Calculated properties

## NaAg2As2 (I4/mmm, tetragonal)
r²SCAN results
theoretical energy gap: 0.00 eV

## CsNa2NbS4 (I-42m, tetragonal)
GW (G0W0 from r2SCAN) results
theoretical energy gap: 4.01 eV

## TlScTe3 (P2_1/c, monoclinic)
r²SCAN results
theoretical energy gap: 1.09 eV

## KHf4CN4 (R-3m, rhombohedral)
r²SCAN results
theoretical energy gap: 0.00 eV

## NiGeS (R3, rhombohedral)
HSE06 results
theoretical energy gap: 0.42 eV

## LaThBe4C4 (P4/mmm)
r²SCAN results
theoretical energy gap: 0.00 eV

## Y3Au2 (P4/mbm, tetragonal)
r²SCAN results
theoretical energy gap: 0.00 eV

## Tl2MgSi3Se8 (C2/c)
r2SCAN+rVV10 results
theoretical energy gap: 2.31 eV

## KNaAs2H4 (C2, monoclinic), start: r²SCAN
GW (G0W0 from r2SCAN) results
theoretical energy gap: 4.09 eV

## NaIn3Se3 (Pnnm)
HSE06 results
theoretical energy gap: 1.33 eV

## LaLuF6 (P-6, hexagonal)
DD-r2SCANH with spin-orbit coupling results
theoretical energy gap: 13.02 eV

## chalcopyrite MgGeP2, start: r²SCAN
GW (G0W0 from r2SCAN) results
theoretical energy gap: 2.37 eV
measured: MgGeP2 (sphalerite, F-43m): band gap 2.0 eV

## pyrite-type PbO2 (Pa-3, cubic)
r²SCAN results
theoretical energy gap: 0.00 eV
measured: PbO2 (β, P42/mnm): optical gap 1.7 eV

## Tl3(CO3)F (R3m)
HSE06 results
theoretical energy gap: 2.44 eV

## KLiSiF6 (F-43m, cubic)
HSE06 results
theoretical energy gap: 10.44 eV

## KRa2LaO4 (Cmmm, orthorhombic)
r²SCAN results
theoretical energy gap: 2.88 eV